We ran r²SCAN on Mg4Si (P4/mmm) and found that its atomic volume is 20.6 Å³ per atom.
We ran r²SCAN on Ba3CaGeN4 (P21/c) and found that its atomic volume is 19.9 Å³ per atom.
We ran r²SCAN on Mn2NF (P-3m1) and found that its atomic volume is 13.3 Å³ per atom.
We ran r²SCAN+rVV10 on Nb2Sb2O7 (C2/c) (nonmagnetic calculation) and found that its atomic volume is 14.3 Å³ per atom.